r²SCAN on r²SCAN+rVV10 geometries predicts that a P atom (bonded to 3 N, and to Cu of the surface) of intact adsorbed P(NMe2)3 on bare Cu(111) (coverage 1.14 per nm²) has a Bader charge of P (ground state) of 2.24 e, a Bader charge of P (with the core hole, counting its charge) of 1.59 e and an adsorbate's gain of Bader electrons with the core hole (which overstates the charge transfer) of 0.70.